- alpha-cristobalite SiO2 (101) surface carrying 4.9 × 10¹⁴ single silanols/cm², band of the Hf-O stretch of O bonded to Hf and In (mixed with the bend of OH bonded to Si; one mode per cell) at the reacting site after the step In-O-H* + HfCl4 → In-O-HfCl3* + HCl (earlier: InMe3 binds at O-H and loses Me as CH4, then H2O replaces the grafted group's Me with OH, releasing CH4 (twice)), A_cell = 1.6 nm²: r2SCAN+rVV10 (remark: such values missed their lab check in r2SCAN+rVV10; the product may have lower forms) harmonic wavenumber 883 cm-1